First-principles data

Q: What does PBEsol on HSE06 geometries give for Mg on Al's site next to Si on Al's site in wurtzite AlN (P63mc) (charge +1, spin 1/2, about C1 symmetry, nucleus: Al with 4 N at 1.86 to 1.91 Å, 1.91 Å from the atom with the most spin) (remark: the isotropic part lacks core polarization)?
A: The a_iso(²⁷Al) is -15.8 MHz and the axial part b of the aluminum-27 hyperfine interaction (A∥ = A_iso + 2b) is 0.49 MHz.